Within r²SCAN on HSE06 geometries, Mo on In's site next to interstitial O in bixbyite In2O3 in Ia-3 (charge 0, spin 1/2, on the In site with 6 O at a mean 2.19 Å, about C1 symmetry, nucleus: In with 6 O at 2.09 to 2.20 Å, 3.89 Å from the atom with the most spin) (remark: the isotropic part lacks core polarization) is found to have a Fermi contact hyperfine parameter a of ¹¹⁵In of 94.6 MHz and a b(¹¹⁵In) (A∥ = a + 2b) of 2.30 MHz.